Simulation summary

According to DFT-r2SCAN, LiIrO3 in R3c has a spectral width of the transparent region above the lowest plasmon frequency of 0.00 eV, a hyperbolic bandwidth of 0.00 eV, a metric chroma (C*) of 29, a L* value of 43, a redness (a*) of 16 and a b* of -25.
According to Boltzmann equation in PET-OMat, on a structure that the potential relaxed and DFT didn't, half-Heusler TaRuSb (temperature: 300) has a relative weight of the Wigner coherence term in κ_lat at 300 K (BTE with an ML interatomic potential) of 0.0 %, a proportion of heat-carrying phonon scattering due to 4-phonon interactions at 300 K (Peierls-Boltzmann equation, machine-learning force field) of 3 % and a κ-weighted median phonon MFP (MLIP, BTE, 300 K) of 45.1 nm.
At the DFT-r2SCAN level, RbIr4Ge3 in P4/mmm shows a formation energy from the elements of -0.19 eV atom⁻¹.
At the rev-vdW-DF2 level, TlSnF3 in R3c shows a magnetic moment per atom of 0.00 μ_B/atom.
According to r2SCAN+rVV10, K2AgVSe4 in Fddd has a static k value of 8.4.
At the DFT-r2SCAN level, 211 MAX phase Ti2AlC shows a ρph(300 K) along the best-conducting direction (r2SCAN) of 8.45 μΩ·cm, a resistivity anisotropy ρ_max/ρ_min (r2SCAN) of 3.92, a phonon-limited resistivity at 77 K from the Ziman formula (r2SCAN) of 0.66 μΩ·cm, a phonon-limited temperature coefficient of resistivity α (r2SCAN, 300 K) of 0.45 % per K, an electron transport lifetime τtr at 300 K (Drude model, r2SCAN) of 27.8 fs and an unscreened plasma frequency ωp from the r²SCAN functional of 3.95 eV.
At the r2SCANh level, La2Pt2I in P-6m2 shows a formation energy from the elements of -1.29 eV atom⁻¹.
At the rev-vdW-DF2 level, SbIF2 in Cm shows a density of 4.63 g/cm^3 and an energy relative to the most stable decomposition products of 80 meV per atom.
According to the Bethe-Salpeter equation (on r2SCAN's bands), PbUO4 in R-3m has a Bethe-Salpeter binding energy Eb of the first singlet exciton of 0.341 eV, a total oscillator strength f_tot of the first bright exciton of 0.27 per nm³ and a singlet–triplet energy gap ΔEST of 20.9 meV.
According to r2SCAN with the coupling to phonons, RaSr4 in I4/m has a γ (r2SCAN) of 19.78 mJ/(mol K²).
According to DD-r2SCANH with spin-orbit coupling, Cs2GeI2Br2 in Fmm2 has a calculated bandgap of 2.87 eV.
At the r2SCAN+rVV10 level, BaCd2P2 in P-3m1 shows a formation energy from the elements of -0.76 eV atom⁻¹.
At the DFT-HSE06 level, LiAlH4 in I41/a shows a calculated smallest direct gap of 5.03 eV.
At the r2SCAN+D4 level, ICl in Aem2 shows a density of 3.87 g/cm^3 and an energy relative to the most stable decomposition products of 44 meV per atom. Experiment gives ICl (α, P21/c) a density of 3.86 g/cm³ (273 K).
At the DFT-r2SCAN level, Mo2ReTc in Ama2 shows a density of 13.00 g/cm^3, a cohesive energy Ec of 6.23 eV atom⁻¹ and a density of states at the Fermi level of 0.954 per eV per atom.
At the r2SCAN+rVV10, from the optical spectrum level, In13N3 in R3m (wavelength: 633, thickness: 10) shows a conduction-electron plasma energy of 5.52 eV.